Calculated properties

* 3C-SiC in F-43m, +2% biaxial strain in the (110) plane: GGA-PBEsol reciprocal of the direction-averaged inverse hole effective mass 0.493 m0, Voigt–Reuss–Hill shear modulus 179.9 GPa, isotropic Young's modulus in the Voigt–Reuss–Hill (VRH) scheme 412.0 GPa, strain-induced change in total energy 13.69 meV atom⁻¹, average in-plane stress (tensile positive) 10.54 GPa; vs experiment: unstrained SiC (3C, F-43m): hole mass 0.45 m_e; unstrained SiC (sphalerite, F-43m): Young's modulus 470 GPa; unstrained SiC (β, F-43m): shear modulus 168 GPa (single crystal, unrelaxed, resolved on {111}<110> slip system, from measured elastic constants)
* ZnS in F-43m, cubic, in the unit cell of ZnSe: DFT-LDA reciprocal of the direction-averaged inverse hole effective mass 0.299 m0; vs experiment: unstrained ZnS (zincblende, F-43m): hole mass 0.59 m_e (300 K)
* BN in F-43m, -1% biaxial strain in the (001) plane: GGA-PBEsol reciprocal of the direction-averaged inverse hole effective mass 0.517 m0, Voigt–Reuss–Hill shear modulus 400.5 GPa, isotropic Young's modulus in the Voigt–Reuss–Hill (VRH) scheme 905.3 GPa, strain-induced change in total energy 3.373 meV atom⁻¹, average in-plane stress (tensile positive) -9.247 GPa; vs experiment: unstrained BN (cubic, F-43m): shear modulus 405 GPa (polycrystal, 298 K, binderless sintered, grain size 2-12 um), Young's modulus 900 GPa (polycrystal, sintered)